## monoclinic Ag2SnSb in C2/m
DFT-r2SCAN results
principal EFG component Vzz at the Sn site: -8.73 ×10²¹ V/m²
ηQ(Sn): 0.49
principal EFG component Vzz at the Sb site: -17.4 ×10²¹ V/m²
ηQ(Sb): 0.51
absolute value of eQV_zz/h at the antimony nucleus: 228 MHz
max. NQR freq. (Sb): 65.3 MHz

## Hf4CuC2 in Cmcm
DFT-r2SCAN results
principal EFG component Vzz at the Cu site: -4.41 ×10²¹ V/m²
ηQ(Cu): 0.28
absolute value of eQV_zz/h at the copper nucleus: 23.4 MHz
max. NQR freq. (Cu): 11.9 MHz
principal EFG component Vzz at the C site: -0.30 ×10²¹ V/m²
ηQ(C): 0.54